| formula | system | theory | remark | surface-normal component of the infrared intensity per cell [km/mol] |
|---|---|---|---|---|
| α-cristobalite SiO2(101) with a single-silanol density of 4.9 nm⁻² | band of the C-H stretch of CH bonded to two C and Ru (5 modes per cell) at the reacting site before the step O-Ru(C5H5)* + H2O → O-Ru(OH)* + CpH (earlier: RuCp2 binds at O-H and loses Cp as CpH), in-plane cell area of 1.6 nm² | rev-vdW-DF2 | not checked against measurements | 3.0 |